1. Ruddlesden-Popper Ba2SnO4 in I4/mmm: HSE06 computed band gap 4.37 eV
2. trigonal Sc2CF2 in P-3m1: HSE06 computed band gap 1.85 eV
3. tetragonal sodium thallium mercury fluoride (NaTlHgF6) in I4mm: HSE06 computed band gap 1.81 eV
4. hexagonal thulium copper indium nitride (Tm3Cu3In3N) in P-6: r2SCAN (remark: 4f levels left out) computed band gap 0.00 eV